SiH₃SiH₂SiH₂(ads) on TiSi₂(111) (C54 phase, Si-terminated, precovered with N(CH₃)₂ at 3.7 × 10¹⁴ cm⁻²), cell cross-section 1.36 nm^2 / RPBE//rev-vdW-DF2 (remark: the same calculation in rev-vdW-DF2 missed its lab check on clean surfaces; the layer rearranges into a higher form than its reference, and a lower one may exist; an adsorbed state may be short-lived) / energy of formation from SiH₄(g) and H₂(g): 1.32 eV / adsorption energy relative to that on the clean surface (positive = destabilized): 0.89 eV
CH₂OH adsorbed on the (0001) face of ruthenium already covered with 1.3 cyclopentadienyl ligands per square nanometer, cell cross-section 1.59 nm^2 / rev-vdW-DF2 (remark: this method missed its lab check on clean surfaces) / formation energy E_f with respect to gaseous CH₄, H₂O and H₂: 0.83 eV
NH₂ on Si-terminated Mo₅Si₃(110) / rev-vdW-DF2 (remark: this method missed its lab check) / energy of formation from NH₃(g) and H₂(g): -1.24 eV
C vacancy near the interface of an Al₂O₃ layer on 4H-SiC(0001), 5.9 Å into the 4H-SiC from interface 2, the C face, (000-1), of 4H-SiC against Al2O3, at a site bonded to 4 Si, Fermi level at the VBM of 4H-SiC, against graphite / r2SCAN (remark: one site in one model; not checked against measurements) / formation energy, charge state +2: 2.36 eV / formation energy, charge state +1: 3.51 eV / formation energy, charge state 0: 4.90 eV / formation energy, charge state -1: 7.26 eV / formation energy, charge state -2: 9.65 eV
Sn substituting for Si near the interface of SiO₂ on Si₃N₄, 1.2 Å into the amorphous SiO2 from interface 2, at a site bonded to 1 N + 3 O, Fermi level at the VBM of amorphous Si3N4, against grey Sn and Si / HSE06 (remark: one site in one model; a hybrid's energy for a metal is a doubtful reference; not checked against measurements) / formation energy, charge state 0: 4.43 eV / formation energy, charge state -1: 7.03 eV / formation energy, charge state -2: 9.86 eV
oxygen vacancy near the a-La₂O₃/a-SiO₂ interface, at a depth of 1.5 Å in amorphous SiO₂ from interface 2, with 1 La and 2 Si nearest neighbors, EF = E_VBM of a-La₂O₃, relative to molecular O₂ / r2SCAN (remark: one site in one model; includes a wider rearrangement of the stack; not converged with the cell's size; not checked against measurements) / formation energy, charge state +2: 1.78 eV / formation energy, charge state +1: 3.36 eV / formation energy, charge state 0: 5.35 eV
O vacancy near the interface of HfO2/SiO2 on Si(001) (model 2), 0.3 Å into the amorphous HfO2 from interface 3, the second interface of SiO2 with HfO2, at a site bonded to 3 Hf, Fermi level at the VBM of Si, against O2 molecules / HISS (remark: one site in one model; not checked against measurements) / formation energy, charge state +1: 6.16 eV / formation energy, charge state 0: 7.02 eV
SiH₂CH₃ adsorbed on Si-terminated MnP-structured RhSi(011) (b < a < c) precovered with 12.6 Si nm⁻², cell cross-section 1.58 nm^2 / RPBE//rev-vdW-DF2 (remark: the same calculation in rev-vdW-DF2 missed its lab check on clean surfaces; the search may have missed a lower arrangement of the layer) / formation energy E_f with respect to gaseous CH₄, SiH₄ and H₂: 0.04 eV / adsorption energy relative to that on the clean surface (positive = destabilized): 0.28 eV